When the (10-10) surface plane of V4Mo3Tc [R-3m] is calculated with DFT (r2SCAN), the electron work function is 4.04 eV.
When TaAu2 [I4/mmm] is calculated with revTPSS, the D_calc is 18.74 g/cm³ and the Fermi-level density of states is 0.58 per eV per atom.
We ran r2SCAN+U ΔSCF, scaled to measurement on SrMg2Al2N4 [P4/m] (site: Sr2) and found that its predicted lowest Ce³⁺ 4f → 5d excitation energy is 2.23 eV.
We ran PET-MAD corrected by r2SCAN, by classical dynamics on Ag2CO3 [P21/m] (element: Ag, temperature: 600, vacancies: 0) (remark: an upper limit) and found that its base-10 logarithm of the tracer self-diffusion coefficient of silver at 600 K with no defects introduced (value or upper bound) is -7.95 log₁₀ of cm²/s and its log₁₀ Ag-ion conductivity (or upper bound) of the defect-free crystal at 600 K from MD with a DFT-corrected potential is -3.06 S/cm.
When the (010) surface plane of Zr5Ir3Au7 [Cmcm] is calculated with DFT (r2SCAN), the electron work function is 4.87 eV.
When KZnP [P63/mmc] is calculated with hybrid DFT (HSE06), the calculated band gap E_g is 1.67 eV.
When Ni8OSe15 [Cm] is calculated with DFT (r2SCAN), the bulk modulus is 78 GPa.
When ZrCuSiAs-type LaZnAsO [P4/nmm] is calculated with DFT (r2SCAN), the shear modulus is 42 GPa and the modulus of elasticity is 106 GPa.